crystal & symmetry & case & theory & remark & ²⁷Al quadrupolar coupling constant [MHz] \\
\hline
alpha-Al2O3 & R-3c & Hf on Al's site, charge 0, spin 1/2, about C3 symmetry, nucleus: Al with 6 O at 1.82 to 1.99 Å, 2.91 Å from the atom with the most spin, mean of 3 alike & r²SCAN on HSE06 geometries & the sign means little, as η is near 1 & -2.42 \\